When a neutral C_{N} center (site 3 of 3) in V2Ti4C3N3 (#156) (supercell size: 48 atoms) is calculated with HSE06, the near-Fermi-level density of states (DOS, window half-width ≈ 0.4 eV) is 0.321 states/eV per atom.
When a Co_{Pd} center (next to 3 Ag, 6 Pd and 5 Sc) in AgPd4Sc3 (#166) (1 in every 16 substituted) is calculated with PBEsol, the near-Fermi-level density of states (DOS, window half-width ≈ 0.4 eV) is 0.615 states/eV per atom.
We ran HSE03 on a Li_{Cu} center in η-carbide-type Cu2Ti4O (1 in every 8 substituted) and found that its near-Fermi-level density of states (DOS, window half-width ≈ 0.4 eV) is 0.431 states/eV per atom, its spin polarization near EF is -8.25 %, its net μ_spin per cell is 6.989 μ_B and its maximum atom-resolved spin moment is 0.594 μ_B.
When NiAg8In5 (Pm) is calculated with r2SCAN+rVV10, the near-Fermi-level density of states (DOS, window half-width ≈ 0.4 eV) is 0.328 states/eV per atom.
We ran r2SCAN on a neutral H interstitial in MgAg2Cu (I-4m2) (36-atom cell) and found that its near-Fermi-level density of states (DOS, window half-width ≈ 0.4 eV) is 0.265 states/eV per atom.
We ran rMS-RPBEl on Ti4O5 (#87) and found that its near-Fermi-level density of states (DOS, window half-width ≈ 0.4 eV) is 0.477 states/eV per atom.
When a neutral B_{i} center in AlTi2HfN (#63) (supercell size: 30 atoms) is calculated with optB86b-vdW, the near-Fermi-level density of states (DOS, window half-width ≈ 0.4 eV) is 0.565 states/eV per atom.
When AlZnMg6 (#187) is calculated with optPBE-vdW, the near-Fermi-level density of states (DOS, window half-width ≈ 0.4 eV) is 0.380 states/eV per atom.
When an Y_{Sc} center (6-fold site) in ZnSc4N3 (#194) (4.17% Y-doped) is calculated with PBEsol, the near-Fermi-level density of states (DOS, window half-width ≈ 0.4 eV) is 0.412 states/eV per atom.
We ran rev-vdW-DF2 on a neutral Pt interstitial in Pt3In4 (R-3m) (28-atom cell) and found that its near-Fermi-level density of states (DOS, window half-width ≈ 0.4 eV) is 0.418 states/eV per atom.
When an Y_{Ba} center in MgCa2Ba (#12) (1 in every 8 substituted) is calculated with r2SCAN+SOC, the near-Fermi-level density of states (DOS, window half-width ≈ 0.4 eV) is 1.043 states/eV per atom.
When Ta2MnAu9 (P4/mmm) is calculated with PBEsol, the near-Fermi-level density of states (DOS, window half-width ≈ 0.4 eV) is 1.110 states/eV per atom, the spin polarization near EF is -15.05 % and the maximum atom-resolved spin moment is 4.245 μ_B.
When MoW2Ta (#44) is calculated with r2SCAN+SOC, the near-Fermi-level density of states (DOS, window half-width ≈ 0.4 eV) is 0.390 states/eV per atom.
We ran r2SCAN on a Li_{Ti} center in MAX-phase AlTi2N (1 in every 16 substituted) and found that its near-Fermi-level density of states (DOS, window half-width ≈ 0.4 eV) is 0.407 states/eV per atom.
We ran r2SCAN+D3(BJ)-ATM on SrRh2O6 (P-31m) and found that its near-Fermi-level density of states (DOS, window half-width ≈ 0.4 eV) is 0.419 states/eV per atom, its spin polarization near EF is -56.85 % and its maximum atom-resolved spin moment is 0.918 μ_B.
We ran r2SCAN+D3(BJ)+SOC on a neutral V_{Nb} center in AlAuNb (#187) (supercell size: 36 atoms) and found that its near-Fermi-level density of states (DOS, window half-width ≈ 0.4 eV) is 0.540 states/eV per atom.